Computed values

[DFT-PBEsol] Nb2Co8Ni13B6 in Fm-3m: mass per unit volume = 8.83 g/cm3, density of states at the Fermi level = 0.77 per eV per atom
[r²SCAN+U] lead manganese oxide (PbMn4O5) in R-3m: volume per atom = 12.1 Å^3/atom
[r²SCAN+rVV10] RbInSn2Te6 in P-31m: net spin moment = 0.00 μB/atom
[DFT (r2SCAN)] radium niobium oxide (RaNbO3) in Pm-3m: volume per atom = 14.2 Å^3/atom
[DFT (r2SCAN)] europium(II) molybdate in I41/a: volume per atom = 13.9 Å^3/atom
[r²SCAN+U] lithium molybdenum fluoride (LiMoF4) in Pbcn: formation energy per atom = -2.91 eV atom⁻¹
[DFT (r2SCAN)] Nb-Co compound NbCo in Pm-3m: site magnetic moment (max.) = 1.71 μB, net magnetization = 0.74 T, magnitude of the spin polarisation of the Fermi-level density of states = 25 %, energy change from FM to the most stable non-FM ordering = 43 meV per magnetic atom
[DFT (r2SCAN)] molybdenum rhenium carbide (Mo5Re2C5) in P-6m2: modulus of rigidity = 193 GPa, tensile modulus = 491 GPa